{"compound": "BN (boron nitride)", "space_group": "P-6m2, #187", "system": "C_N defect (site 2 of 2), on 1 of 18 sublattice sites", "method": "r2SCAN+rVV10", "substitution energy E_sub [eV]": 4.46}
{"compound": "B2 IrAl", "space_group": "Pm-3m, #221", "system": "Sn_Al defect, on 1 of 16 sublattice sites", "method": "PET-OMAD-S (machine-learned potential)", "substitution energy E_sub [eV]": 2.58}
{"compound": "As6 Ga5 In1", "space_group": "P3m1, #156", "system": "Zn_Ga defect (site 2 of 5), on 1 of 20 sublattice sites", "method": "GGA-PBEsol", "substitution energy E_sub [eV]": 0.50}
{"compound": "Mo2 S7 Te1 W2", "space_group": "P3m1, #156", "system": "As_S defect (site 5 of 7), on 1 of 21 sublattice sites", "method": "PET-OMat-S+D3(BJ) (machine-learned potential)", "substitution energy E_sub [eV]": 1.77}
{"compound": "ordered Ge₀.₅Si₀.₅C", "space_group": "P3m1, #156", "system": "As_C defect (next to 3 Si), on 1 of 18 sublattice sites", "method": "PBE+D3", "remark": "doubtful: it includes the strain energy of another functional's geometry", "substitution energy E_sub [eV]": 1.77}
{"compound": "Nb₂C (niobium hemicarbide)", "space_group": "P-3m1, #164", "system": "B_C defect, on 1 of 9 sublattice sites", "method": "GGA-PBE", "substitution energy E_sub [eV]": 0.69}
{"compound": "C2 Si1 Zr1", "space_group": "P3m1, #156", "system": "Ta_Zr defect (site 1 of 2), on 1 of 8 sublattice sites", "method": "r²SCAN", "remark": "doubtful: it includes the strain energy of another functional's geometry", "substitution energy E_sub [eV]": 0.31}
{"compound": "Ca1 Pt5", "space_group": "P6/mmm, #191", "system": "Sr_Ca defect, on 1 of 6 sublattice sites", "method": "GGA-PBEsol", "remark": "doubtful", "substitution energy E_sub [eV]": -0.01}
{"compound": "Hf1 S8 W3", "space_group": "P-6m2, #187", "system": "Sc_W defect (site 2 of 2), on 1 of 9 sublattice sites", "method": "PET-OMat-S (machine-learned potential)", "remark": "doubtful: it includes the strain energy of another functional's geometry", "substitution energy E_sub [eV]": -0.71}
{"compound": "Ge4 Nb1 Ti1", "space_group": "C2, #5", "system": "Hf_Ti defect, on 1 of 5 sublattice sites", "method": "r²SCAN", "remark": "doubtful: it includes the strain energy of another functional's geometry", "substitution energy E_sub [eV]": -0.09}
{"compound": "Ba2TiRuO6", "space_group": "Fm-3m", "system": "Zr substituting for Ti, 1 in 4", "method": "GGA-PBEsol", "substitution energy E_sub [eV]": -0.60}
{"compound": "Al4 As3 Ga1 Sb2", "space_group": "Cm, #8", "system": "Sn_Sb defect (site 1 of 2), on 1 of 6 sublattice sites", "method": "optB88-vdW", "remark": "doubtful: it includes the strain energy of another functional's geometry", "substitution energy E_sub [eV]": 1.14}
{"compound": "HfZrO4", "space_group": "I41/a", "system": "Y substituting for Zr, 1 in 4", "method": "GGA-PBEsol", "remark": "doubtful", "substitution energy E_sub [eV]": 2.24}
{"compound": "cubic cadmium monosulfide", "space_group": "F-43m, #216", "system": "Cl_S defect, on 1 of 16 sublattice sites", "method": "GGA-PBEsol", "substitution energy E_sub [eV]": 0.42}
{"compound": "ordered CoGe₀.₂₅Si₀.₇₅", "space_group": "R3, #146", "system": "Zn_Co defect (next to 6 Co, 1 Ge and 6 Si), on 1 of 16 sublattice sites", "method": "GGA-PBE", "remark": "doubtful: it includes the strain energy of another functional's geometry", "substitution energy E_sub [eV]": 2.29}
{"compound": "Be1 Cd1 Se1 Te1", "space_group": "P3m1, #156", "system": "I_Se defect, on 1 of 9 sublattice sites", "method": "GGA-PBE", "remark": "doubtful", "substitution energy E_sub [eV]": 1.81}
{"compound": "ThCr2Si2-type BaZn₂P₂", "system": "Se_P defect, on 1 of 10 sublattice sites", "method": "r2SCAN+D3(BJ)", "substitution energy E_sub [eV]": -0.29}
{"compound": "Ge1 Mg2 O6 Sn1", "space_group": "R3, #146", "system": "Sb_Sn defect, on 1 of 4 sublattice sites", "method": "GGA-PBEsol", "remark": "doubtful: it includes the strain energy of another functional's geometry", "substitution energy E_sub [eV]": 1.79}
{"compound": "GaB5P3As3", "space_group": "#156", "system": "Zn substitutional on B (site 3 of 5), 1 in every 15 substituted", "method": "LDA", "remark": "doubtful: it includes the strain energy of another functional's geometry", "substitution energy E_sub [eV]": 0.56}
{"compound": "rock-salt titanium(IV) carbide", "system": "Ta_Ti defect, on 1 of 16 sublattice sites", "method": "SevenNet-l3i5 (machine-learned potential)", "substitution energy E_sub [eV]": 0.14}
{"compound": "Ta2W3CN4", "space_group": "P-6m2", "system": "P substituting for C, 1 in 4", "method": "GGA-PBE", "remark": "doubtful: it includes the strain energy of another functional's geometry", "substitution energy E_sub [eV]": 1.47}
{"compound": "C3 Hf1 Ti2", "space_group": "P-3m1, #164", "system": "Na_Hf defect, on 1 of 4 sublattice sites", "method": "MACE-MPA-0 (machine-learned potential)", "substitution energy E_sub [eV]": 6.35}
{"compound": "PdSe₂ (palladium diselenide)", "space_group": "Pa-3, #205", "system": "I_Se defect, on 1 of 16 sublattice sites", "method": "GGA-PBE", "substitution energy E_sub [eV]": 0.74}
{"compound": "Al1 Ga3 P2 Sb2", "space_group": "Cm, #8", "system": "Se_Sb defect (next to 2 Al and 2 Ga), on 1 of 8 sublattice sites", "method": "PET-OMAD-S (machine-learned potential)", "substitution energy E_sub [eV]": -0.94}